Calculations on W2PdPt5 (C222) with MACE-MPA-0 (machine-learned potential) yield an incompressibility of 292 GPa.
With HSE06, we obtain for Se on the Te site (site 1 of 2) in Sc4SiTe3 (I4/mmm) (1 in 15) a density of states within about 0.4 eV of the Fermi energy of 0.362 states/eV per atom.
With vdW-DF-cx, we obtain for P substituting for O in a sheet of HPbOI (25% P) a calculated largest E_g near the Fermi energy of 1.115 eV and a calculated energy gap between occupied and unoccupied states of 0.000 eV.
Calculations on the (0001) surface of Pt3Sn (P63/mmc) (9.2 Å film) with HSE12s yield a work function of 5.29 eV.
Calculations on ordered Ba1.5Sr1.5Sn0.5Ge1.5Pb (C2) with AM05 (remark: doubtful: it includes the strain energy of another functional's geometry) yield an E_f of -0.66 eV per atom.
With HSE06+D3, we obtain for a free-standing 2D crystal of RhPoBr (C2/m) (2 layers) a calculated smallest valence-to-conduction band gap at the same k-point of 1.857 eV.
With r2SCAN, we obtain for a neutral Ti vacancy in Ti3Ta2Ge3 (P63/mcm) (32-atom cell, from the pure elements) a formation energy of 2.58 eV.
Calculations on Ca2MgS3 (Immm) with PBEsol yield a lowest Γ-point phonon frequency excluding acoustic modes (imaginary reported as negative) of 107.8 cm-1.
Calculations on Mg on the Si site in orthorhombic SiS2 (1 in 12) with rVV10 yield a total spin moment m_s of the cell of 1.929 Bohr magnetons and a largest local magnetic moment (spin contribution) of 0.181 Bohr magnetons.
Calculations on Pt on the Pd site in B2 AlPd (Pm-3m) (1 in 16) with MS0 (remark: doubtful: it includes the strain energy of another functional's geometry) yield an energy of substitution of -0.19 eV.
With PBEsol, we obtain for a neutral native F interstitial in SnAgF6 (P-1) (32-atom cell, from the pure elements) a formation energy of 0.27 eV.
Calculations on neutral Al on the Rh site in AlRh3La2 (R-3m) (24-atom cell) with r2SCAN yield a mean outward displacement of first-shell atoms from the defect site of 0.012 angstrom and a largest displacement magnitude among host-lattice atoms of 0.268 angstrom.